DFT results

* inverse spinel NiFe2O4 (space group Imma), temperature: 300: Boltzmann equation in PET-OMat, on a structure that the potential relaxed and DFT didn't mean width of the phonons, as a share of their frequency, at 300 K by the Boltzmann equation in a learned potential 1.29 %, share of the lattice thermal conductivity that is tunnelling between modes at 300 K by the Boltzmann equation in a learned potential 2.25 %, share of the heat-carrying phonons' scattering that is by four-phonon collisions at 300 K by the Boltzmann equation in a learned potential 3.9 %, free path beyond which half of the heat is carried at 300 K by the Boltzmann equation in a learned potential 123.9 nm
* alpha-manganese molybdate, temperature: 300: Boltzmann equation in PET-OMat, on a structure that the potential relaxed and DFT didn't mean width of the phonons, as a share of their frequency, at 300 K by the Boltzmann equation in a learned potential 8.18 %